Calculated properties

With PBE0, we obtain for tetragonal BBaCsF4H4O4Zn [I-4] a PBE0 band gap of 6.85 eV.

With PBE0, we obtain for LiZnBe5BO8 [P-42m] a PBE0 band gap of 7.98 eV.

Calculations on Sr2BeSi2O7 [P42/mnm] with PBE0 yield a PBE0 band gap of 7.43 eV.